DFT results

crystal, symmetry, system, functional, remark, result
covellite CuS, P63/mmc, "neutral Cu vacancy (3-fold site), 36-atom cell, S-rich", DFT-PBEsol, -, formation enthalpy 0.30 eV
RhCoPt2, "R-3m, #166", "(11-20) surface, t_film = 9.4 Å", DFT-r2SCAN, -, density of states within about 0.2 eV of the Fermi energy 1.125 states/eV per atom; spin polarisation of the electronic states near the Fermi level -34.58 %; largest atomic spin magnetic moment 2.277 Bohr magnetons
TiNb3Si2, "Fmm2, #42", -, DFT-HSE06, -, density of states within about 0.4 eV of the Fermi energy 0.504 states/eV per atom
Sr3Pt4Ge2, "C2/m, #12", -, r²SCAN+D3(BJ), -, V/N 22.9 Å³/atom
Hf3Rh2In3, P31m, -, DFT-r2SCAN, -, a 7.426 Å; c-axis lattice parameter 3.280 Å
MnNi2, -, "(001) film, about 11 Å thick ({100} on the underlying cubic axes), with Pd for the outermost Mn", DFT-PBEsol, -, density of states within about 0.2 eV of the Fermi energy 1.426 states/eV per atom; spin polarisation of the electronic states near the Fermi level -15.26 %; largest atomic spin magnetic moment 2.946 Bohr magnetons
Al2PSb, "I-42d, #122", "Se replacing Sb (Se_Sb), 1 out of 10", DFT-HSE06, doubtful: it includes the strain energy of another functional's geometry, substitutional energy 0.02 eV
PbMn2I6, C2/m, "sheet, 2 layers", HSE06+D3, -, EA 3.06 eV